{"formula": "low-density amorphous InGaZnO₄ (5.53 g/cm³)", "case": "Ga atom (bonded to 4 O; 4.00 Å from the defect) at an O vacancy holding two H (charge 0; as two H on metals; the missing O was bonded to 2 In and 1 Zn; nearest metals In at 2.0 Å, Zn at 2.1 Å, In at 2.1 Å, Zn at 3.6 Å and Zn at 3.6 Å)", "xc": "LAK on r2SCAN geometries", "remark": "such values missed their lab check; a learned potential made the glass", "⁷¹Ga quadrupole coupling constant (C_Q) [MHz]": 11.2}